First-principles data

* uncovered (111) face of iridium, Sn atom (bonded to 4 N, and to 2 Ir of the surface) of intact adsorbed Sn(NMe2)4, coverage 0.98 per nm²: r²SCAN on r²SCAN+rVV10 geometries (remark: partly dissociated, with a bond stretched by over 18%; at best metastable, as a reacted form is lower) Sn Bader charge (ground state) 1.77 e, QTAIM charge of Sn in the presence of the core hole, including the hole's charge 1.84 e, Bader electrons gained by the adsorbate upon core-hole creation (overestimates the charge transfer) 0.90
* rutile stannic oxide (space group P42/mnm, no. 136), H_i–V_Sn center, charge -3, atom: Sn with 6 O at 1.95 to 2.16 Å, 3.1 Å from the defect: r2SCAN net Bader charge on Sn in the ground state 2.56 e, Sn Bader charge variation ΔQ with respect to the perfect lattice -0.02 e
* wurtzite GaN (space group P63mc), O on N's site next to Sn on Ga's site, charge 0, atom: Sn with 3 N at 2.14 Å and 1 O at 2.70 Å, part of the defect: r2SCAN net Bader charge on Sn in the ground state 1.18 e
* α-cristobalite SiO2 (101) with silanol number α_OH = 4.9 nm⁻² (single silanols), Sn atom (in Cl3H2HfO3Sn; bonded to 3 O, and to 2 O of the surface) of the adsorbed product of the step Sn-O-H* + HfCl4 → Sn-O-HfCl3* + HCl (earlier: SnCl4 binds at O-H and loses Cl as HCl, then H2O replaces the grafted group's Cl with OH, releasing HCl (three times)), coverage 0.61 per nm²: r²SCAN on r²SCAN+rVV10 geometries (remark: the product may have lower forms) Sn Bader charge (ground state) 2.50 e, QTAIM charge of Sn in the presence of the core hole, including the hole's charge 2.81 e, Bader electrons gained by the adsorbate upon core-hole creation (overestimates the charge transfer) 0.27